Calculated properties

HgP2 (mercury phosphide) (space group #33)
functional: LDA
calculated smallest direct gap: 1.172 eV

C8Si5Ti3 (space group #156)
functional: PET-MAD-S 1.6 (machine-learned potential)
elastic constant C44: 74.71 GPa
Poisson's ratio (Hill average): 0.257
longitudinal speed of sound in a polycrystal: 9.744 km/s
transverse speed of sound in a polycrystal: 5.573 km/s
elastic Debye temperature: 819.8 K